Simulation summary

Isopropoxodimethylaluminium adsorbed on a full inhibitor layer of aniline (bound by aniline → C6H6N* + ½ H2; 2.7 per nm²) on clean tungsten (110) surface (A = 1.48 nm² per cell) was studied in rev-vdW-DF2//r2SCAN+rVV10 (remark: not checked against measurements), where its molecular adsorption energy (negative if bound) equals -1.06 eV.
The reaction Ru(tmm)(CO)3 → Ru(tmm)(CO)2* + CO (Ru(tmm)(CO)3 = tricarbonyl(trimethylenemethane)ruthenium) at a full inhibitor layer of 1,3-diisopropylimidazol-2-ylidene (bound by IiPr + H* → C9H17N2*; 0.7 per nm²) on a-SiO2 with an OH site density of 4.1 sites/nm² (A = 1.45 nm², P = 10 Pa) was studied in transition-state theory on optB88-vdW//r2SCAN+rVV10 (remark: not checked against measurements; an unconfirmed saddle; one patch of a glass that a learned potential made; the slab has a lower form; with estimated vibrations), where its log10 of the net rate per site in s⁻¹, ignoring competing reactions (150 °C) equals -12.2, its log10 of the net rate per site in s⁻¹, ignoring competing reactions (250 °C) equals -10.2 and its log10 of the net rate per site in s⁻¹, ignoring competing reactions (350 °C) equals -8.9.
Within transition-state theory on rev-vdW-DF2//r2SCAN+rVV10, the reaction O-H* + HfCpCl3 → O-Hf(C5H5)Cl2* + HCl (HfCpCl3 = trichloro(cyclopentadienyl)hafnium) at a full inhibitor layer of butanethiol (bound by BuSH + OH* → C4H9S* + H2O; 3.3 per nm²), less one molecule per cell, on a-HfO2 with an OH site density of 6.7 sites/nm² (A = 1.19 nm², P = 10 Pa) (remark: not checked against measurements; one patch of a glass that a learned potential made; with estimated vibrations) is found to have a log10 of the net rate per site in s⁻¹, ignoring competing reactions (150 °C) of 3.6, a log10 of the net rate per site in s⁻¹, ignoring competing reactions (250 °C) of 3.6 and a log10 of the net rate per site in s⁻¹, ignoring competing reactions (350 °C) of 2.9.
The reaction C3H7O* + H2 → iPrOH + H* at a full inhibitor layer of isopropanol (bound by iPrOH → C3H7O* + ½ H2; 3.8 per nm²) on clean ruthenium (0001) surface (A = 1.57 nm² per cell) was studied in optB88-vdW//r2SCAN+rVV10 (remark: r2SCAN+rVV10 missed its lab check on layers' densities and losses; a lower path may exist; the adsorbed molecule has a nearly broken bond), where its activation barrier (from the adsorbed state) equals 0.53 eV.
Within transition-state theory on rev-vdW-DF2//r2SCAN+rVV10, the reaction Mo(CO)6 → Mo(CO)5* + CO* at a full inhibitor layer of CF3COOH (bound by CF3COOH → C2O2F3* + ½ H2; 5.6 per nm²) on clean TiN(100) surface (A = 1.78 nm², P = 10 Pa) (remark: not checked against measurements; a surface atom is drawn up, over an unknown barrier; from a constrained structure, not a true saddle; the final products' energy is unknown; with estimated vibrations) is found to have a log10 of the net rate per site in s⁻¹, ignoring competing reactions (150 °C) of -58.7, a log10 of the net rate per site in s⁻¹, ignoring competing reactions (250 °C) of -47.9 and a log10 of the net rate per site in s⁻¹, ignoring competing reactions (350 °C) of -40.5.
HfCl4 adsorbed on a full inhibitor layer of FC6H4NH2 (bound by FC6H4NH2 → C6H5NF* + ½ H2; 5.4 per nm²), less one molecule per cell, on bare Cu(111) (1.48 nm² cell) was studied in rev-vdW-DF2//r2SCAN+rVV10 (remark: not checked against measurements), where its molecular adsorption energy (negative if bound) equals -0.35 eV.